Computed values

Ti2N in P42/mnm, S migration by the interstitial mechanism, at rest S takes a site of N and pushes that atom out, in the fastest direction, along [001] by r2SCAN + harmonic transition-state theory (remark: not checked against measurements; the lowest interstitial has a host atom off its site, which may take a high barrier to reach; in the undisturbed crystal it would dissolve less, bind to vacancies more strongly and perhaps move faster; one saddle of the network is mostly a move of host atoms, with an assumed prefactor; reaching this path from the most stable site may cost more) => common logarithm of the diffusion constant in m² s⁻¹ at 100 °C -16.2, common logarithm of the diffusion constant in m² s⁻¹ at 400 °C -12.2, common logarithm of the diffusion constant in m² s⁻¹ at 800 °C -10.3, activation energy for diffusion from the Arrhenius slope at 400 °C 0.67 eV, base-10 logarithm of the Arrhenius prefactor for diffusion in m²/s at 400 °C -7.2